{"compound": "SnNiLiO₄", "space_group": "Imma", "method": "r2SCAN+U", "effective density of valence states at 300 K [per cm³]": 5.8e+19, "distance to the next valence band of its spin [eV]": 0.00, "distance to the valence top of the other spin [eV]": 0.70}
{"compound": "PdTiSb", "space_group": "Pnma", "method": "r2SCAN", "sizes of spin moments (with spin-orbit coupling, Ti) [μB]": 0.88, "net spin moment (with spin-orbit coupling) [μB per formula unit]": 0.99}